| Crystal | Case | Functional | Remark | Greatest depth of the He (below the host's highest atom, negative above it) [Å] |
|---|---|---|---|---|
| adsorbate-free W(100) | one impact of a neutral 25 eV He atom, impacting along the normal, in-plane distances 1.21 Å and 1.58 Å from two uppermost W atoms, at 0 K | r2SCAN molecular dynamics | the slab is thin for this impact; one trajectory, not a mean | 9.76 |